Task: estimate the r2SCAN ΔSCF result for a Ga atom (with a share of the trapped electrons; neighbours O at 1.82, 1.87 and 1.94 Å; nearest metal In at 2.57 Å; 2.69 Å from the defect) at an O vacancy holding one H (charge -1; as H on metal; the missing O was bonded to 1 In, 1 Ga and 2 Zn; nearest metals Zn at 1.9 Å, Zn at 2.1 Å, In at 2.7 Å, Ga at 2.7 Å and Zn at 3.1 Å) in amorphous form of InGaZnO4 (remark: not checked against measurements; a learned potential made the glass; metals trap two of the electrons, and in HSE06 such forms are almost never as stable as charge +1; without the cell's charged background, about 0.2 eV higher per unit of positive charge).
Answer: Ga 2p binding energy relative to the average for gallium in the defect-free film -0.67 eV